rhombohedral zinc silicon nitride [R3m], at a pressure of 6 GPa by LDA => volume 9.9 Å³ per atom
monoclinic Nb6Pt3CuNi2 [C2/m], at a pressure of 5 GPa by HSE06 => density of states within about 0.4 eV of the Fermi level 0.480 states/eV per atom